First-principles data

Within GGA-PBEsol, the band of the O-H stretch of OH bonded to Hf and Si (one mode per cell) at the reacting site before the step O-Hf(OMe)3* → O-HfH(OMe)2* + H2C=O (earlier: Hf(OMe)4 monomer binds at O-H and loses OMe as MeOH) on (101)-oriented alpha-cristobalite SiO2 with 4.9 Q3 Si-OH surface sites per nm² (1.6 nm² per periodic cell) (remark: such values missed their lab check in r2SCAN+rVV10) is found to have a harmonic wavenumber of 3490 1/cm.